Calculated properties

At the DFT (PBEsol) level, a neutral vacant Br site in tetragonal ordered LiCl0.5Br0.5 (P-4m2) (32-atom cell) shows a theoretical largest gap near EF of 3.420 eV and a theoretical E_LUMO − E_HOMO of 0.810 eV.